Calculated properties

With r2SCAN meta-GGA, we obtain for fluorite CaF2 (600 K) a frequency ω at which the normalized cumulative κ_L of 100 nm grains reaches 50% of 151 cm⁻¹ and a frequency ω at which the normalized cumulative κ_L of 100 nm grains reaches 90% of 282 cm⁻¹. Calculations on CrI3 in C2/m (600 K) with r²SCAN+U+rVV10 yield a lattice thermal conductivity along the a axis of 1.6 W m⁻¹ K⁻¹, a κ_ph ∥ b of 1.5 W m⁻¹ K⁻¹ and a lattice thermal conductivity along [001] of 0.47 W m⁻¹ K⁻¹. Calculations on holes in YNiSb in F-43m with HSE06 + SOC yield a Seebeck coefficient α for a doping density of 1e+18/cm³ at 900 K of 29 μV/K, a Seebeck coefficient α for a doping density of 1e+19/cm³ at 900 K of 137 μV/K, a Seebeck coefficient α for a doping density of 1e+20/cm³ at 900 K of 188 μV/K and a Seebeck coefficient α for a doping density of 1e+21/cm³ at 900 K of 74 μV/K. With r2SCAN meta-GGA, we obtain for MoO3 in P4/nmm (remark: has imaginary modes) a softest phonon mode frequency (negative if unstable) of -328 cm⁻¹. With HSE06 + SOC, we obtain for electrons in LiNbO3-type MgTiO3 a Seebeck coefficient α for a doping density of 1e+18/cm³ at 300 K of -767 μV/K, a Seebeck coefficient α for a doping density of 1e+19/cm³ at 300 K of -569 μV/K, a Seebeck coefficient α for a doping density of 1e+20/cm³ at 300 K of -372 μV/K and a Seebeck coefficient α for a doping density of 1e+21/cm³ at 300 K of -182 μV/K. Calculations on CrNbO4 in I4_1md with r²SCAN+U yield a 1D u_rms(Cr) at 298 K of 0.058 Å, a 1D u_rms(Nb) at 298 K of 0.068 Å and a 1D u_rms(O) at 298 K of 0.072 Å. Calculations on CaBi2O6 in P42/mnm with r²SCAN + SOC (remark: The undoped crystal's own electrons and holes change the coefficient by 10 μV/K or more up to 10¹⁹ per cm³ at 300 K, up to 10²⁰ at 600 K and up to 10²¹ at 900 K, and the second set's often at heavier doping and lower temperature too. Those values, of which some even have their sign reversed, hang on the gap, and on giving electrons and holes the same relaxation time. r2SCAN usually makes a gap too narrow. HSE06 gives these bands a gap of 0.99 eV) yield an intrinsic a-axis conductivity per unit relaxation time (σ_a/τ) at T = 300 K of 0.17 ×10¹⁸ per Ω m s, an intrinsic a-axis conductivity per unit relaxation time (σ_a/τ) at T = 600 K of 1.3 ×10¹⁸ per Ω m s, an intrinsic a-axis conductivity per unit relaxation time (σ_a/τ) at T = 900 K of 3.2 ×10¹⁸ per Ω m s, a σ_cc/τ at zero doping and T = 300 K of 0.17 ×10¹⁸ per Ω m s, a σ_cc/τ at zero doping and T = 600 K of 1.4 ×10¹⁸ per Ω m s and a σ_cc/τ at zero doping and T = 900 K of 3.4 ×10¹⁸ per Ω m s. With r²SCAN+rVV10 and r²SCAN, we obtain for MgHgTe2 in R3m a wavenumber ν̃ of the most intense IR line of 248 cm⁻¹, an I_IR of the strongest band of 326 km/mol, a total IR intensity of 830 km/mol and a highest polar longitudinal optical phonon frequency of 271 cm⁻¹. With r2SCAN meta-GGA, we obtain for V4Co5As5 in I-4 a largest thickness-shear coupling k² of 3.0 %, a largest effective transverse piezoelectric coefficient of a clamped film of 1.00 C/m2 and a (e_31,f²/ε)_max of 3.4 GPa. Calculations on LiGdO2 in Pnma with r²SCAN and HSE06 yield a wavenumber ν̃ of the most intense IR line of 227 cm⁻¹, an I_IR of the strongest band of 872 km/mol, a total IR intensity of 2947 km/mol and a highest polar longitudinal optical phonon frequency of 703 cm⁻¹. With r²SCAN + SOC, we obtain for CaZn2N2 in P-3m1 an intrinsic a-axis conductivity per unit relaxation time (σ_a/τ) at T = 600 K of 8.5e-05 ×10¹⁸ per Ω m s, an intrinsic a-axis conductivity per unit relaxation time (σ_a/τ) at T = 900 K of 0.0060 ×10¹⁸ per Ω m s, a σ_cc/τ at zero doping and T = 600 K of 7.5e-05 ×10¹⁸ per Ω m s and a σ_cc/τ at zero doping and T = 900 K of 0.0055 ×10¹⁸ per Ω m s. Calculations on electrons in NbIrSi in Pnma with HSE06 + SOC yield a largest ratio of power factor to scattering time at 300 K of 0.31 ×10¹⁰ W/(m K² s), a largest ratio of power factor to scattering time at 600 K of 0.54 ×10¹⁰ W/(m K² s) and a largest ratio of power factor to scattering time at 900 K of 0.67 ×10¹⁰ W/(m K² s). With r2SCAN meta-GGA, we obtain for KBiF6 in P42/mcm (remark: has imaginary modes; without LO-TO splitting) a highest phonon wavenumber at q = 0 (without LO–TO splitting) of 587 cm⁻¹. With r²SCAN+rVV10, we obtain for ordered Hf0.75Zr0.25S2 in R-3m (300 K) a median v_g of heat-carrying phonons along the κ_max direction of 2.6 km s⁻¹ and a κ-weighted median phonon lifetime for transport along the most conductive direction of 39 ps. Calculations on Cr3C2 in Pnma with r2SCAN meta-GGA yield a largest phonon frequency in the Brillouin zone of 732 cm⁻¹, a first moment of the normalized phonon density of states of 379 cm⁻¹, a θ_D (from mean phonon frequency) of 728 K, a largest phonon band gap of 19 cm⁻¹, a ZPE of 70.5 meV/atom and a specific heat at constant volume at 298 K of 0.520 J/g·K. Calculations on La5B4N9 in Pbcm with r2SCAN meta-GGA yield a vibrational free energy at 50 K of 88 meV/atom, a vibrational free energy at 100 K of 87 meV/atom, a vibrational free energy at 200 K of 77 meV/atom, a vibrational free energy at 298 K of 61 meV/atom, a vibrational free energy at 600 K of -21 meV/atom and a vibrational free energy at 1000 K of -180 meV/atom.